P on Si's site next to vanadium (V, which isn't a vacancy) on Si's site in 4H-SiC (P63mc) (4H polytype, charge 0, spin 1, on the quasi-cubic site of Si and the quasi-cubic site of Si, about C1 symmetry) was studied in DD-PBE0 on HSE06 geometries, where its net spin on all the C atoms equals 0.03 electrons, its net spin on all the P atoms equals 0.01 electrons, its net spin on all the Si atoms equals 0.13 electrons and its net spin on all the V atoms equals 1.83 electrons.